Task: estimate the r2SCAN ΔSCF on r2SCAN+rVV10 geometries result for a surface W atom (bonded to H and 10 W; level with the adsorbate-free surface's top heavy atom; one of 3 alike) beside reacted Ta(NMe2)5 (split into C8H24N4Ta (on W) and C2H6N (on W)) on W(110) (clean surface) (coverage 0.88 per nm²) (remark: its lab check passed, but had no case like this; other products may be lower).
Answer: Fermi-referenced W 4f7/2 XPS binding energy calibrated to a single measured peak 31.09 eV, W 4f7/2 chemical shift referenced to the substrate's own W 4f7/2 line -0.30 eV, W 4f7/2 initial-state shift vs. the substrate line -0.15 eV and screening component of the substrate-referenced tungsten 4f7/2 binding-energy shift -0.15 eV